PbLuCuSe₃ [Cmcm] / HSE06 hybrid DFT / computed Eg^dir 2.15 eV / crystal density 7.97 g/cm3 / decomposition energy ΔEd (compound minus competing phases) 1 meV/atom; vs experiment: PbLuCuSe3 (orthorhombic): density = 8.09 g/cm³ (calculated from X-ray cell)
BaSr2Ag3P3 [P-62m] / HSE06 hybrid DFT / computed Eg^dir 0.69 eV
Pb7Th3Si6O25 [P1] / HSE06 hybrid DFT / computed Eg^dir 4.27 eV
tetragonal chalcocite (Cu₂S) / HSE06 hybrid DFT / computed Eg^dir 1.95 eV; vs experiment: Cu2S (γ): smallest direct gap = 1.83 eV (film, 300 K, transmission and reflection)
KLiMg₂Bi₂ [P3̄m1] / HSE06 hybrid DFT / computed Eg^dir 1.18 eV
Sr₃CoO₄Cl [P4mm] / r²SCAN+U / computed Eg^dir 1.68 eV
Tl₂SnSb₂Te₆ [P3̄] / HSE06 hybrid DFT / computed Eg^dir 0.78 eV
Na₂TiTeO₆ [R3] / HSE06 hybrid DFT / computed Eg^dir 4.51 eV